Simulation summary

optB88-vdW run on Al3Ru2 (space group I4/mmm), neutral Al monovacancy (VAl) (next to 9 Al and 5 Ru), supercell size: 25 atoms, chemical potential limit: Al-rich (remark: doubtful: it includes the strain energy of another functional's geometry) finished: formation energy = 2.55 eV
PBE run on ordered AlP0.75As0.25 (space group R3m), neutral As monovacancy (VAs), 32 atoms per supercell, pure elements as reference finished: formation energy = 3.76 eV
PET-OMat-S+D3(BJ) (machine-learned potential) run on ordered GaAs0.8Sb0.2 (space group Cm), neutral As-on-Ga antisite defect (AsGa) (site 5 of 5), 30 atoms per supercell, pure elements as reference finished: formation energy = 1.80 eV
r2SCAN run on Ge3SiO8 (space group C2/m), neutral Si vacancy, 48-atom cell, from the pure elements finished: formation energy = 15.59 eV
MACE-MPA-0 (machine-learned potential) run on AlAs2In2P (space group Cm), neutral As monovacancy (VAs) (next to 1 Al and 3 In), 36 atoms per supercell, pure elements as reference finished: formation energy = 2.34 eV
AM05 run on SiGe5N8 (space group Pm), neutral Ge vacancy (site 4 of 5), 28-atom cell, from the pure elements (remark: doubtful: it includes the strain energy of another functional's geometry) finished: formation energy = 9.46 eV
RPBE run on ordered In0.5Ga0.5P (space group Pm), neutral In monovacancy (VIn) (site 2 of 3), 24 atoms per supercell, pure elements as reference (remark: doubtful: it includes the strain energy of another functional's geometry) finished: formation energy = 3.09 eV
PET-MAD-S 1.6 (machine-learned potential) run on Pt2SnTe6 (space group P-3m1), neutral Pt-on-Te antisite defect (PtTe) (site 2 of 3), 36 atoms per supercell, pure elements as reference finished: formation energy = 1.03 eV
PET-OMat-S (machine-learned potential) run on alpha-Ga2O3 (space group R-3c), neutral O monovacancy (VO), supercell size: 40 atoms, chemical potential limit: Ga-rich finished: formation energy = 1.57 eV
LDA run on BN (space group P-6m2), neutral N monovacancy (VN) (site 2 of 2), supercell size: 36 atoms, chemical potential limit: B-rich (remark: doubtful: it includes the strain energy of another functional's geometry) finished: formation energy = 5.58 eV
SevenNet-0 (machine-learned potential) run on ordered YTa0.5Nb0.5O4 (space group C2), neutral Y monovacancy (VY) (site 2 of 2), 24 atoms per supercell, pure elements as reference finished: formation energy = 14.19 eV
r2SCAN run on MgSe3Te3Zn5 (space group P3m1), neutral Se interstitial (Se_i), 36 atoms per supercell, pure elements as reference (remark: doubtful: it includes the strain energy of another functional's geometry) finished: formation energy = 1.17 eV
PET-OMat-S+D3(BJ) (machine-learned potential) run on ordered CuGa0.5In0.5O2 (space group P-3m1), neutral Ga monovacancy (VGa), 32 atoms per supercell, pure elements as reference finished: formation energy = 6.61 eV
rev-vdW-DF2 run on GeH, neutral H monovacancy (VH) in a sheet, supercell size: 36 atoms, chemical potential limit: Ge-rich (remark: doubtful: it includes the strain energy of another functional's geometry) finished: formation energy = 1.16 eV
MACE-MPA-0 (machine-learned potential) run on ordered W0.5Mo0.5SSe (space group P-6m2), neutral Mo-on-S antisite defect (MoS), 24 atoms per supercell, pure elements as reference (remark: doubtful: it includes the strain energy of another functional's geometry) finished: formation energy = 4.67 eV
LDA run on As4P3Br3, neutral As vacancy (next to 4 P) in a sheet, 30-atom cell, from the pure elements (remark: doubtful: it includes the strain energy of another functional's geometry) finished: formation energy = 0.96 eV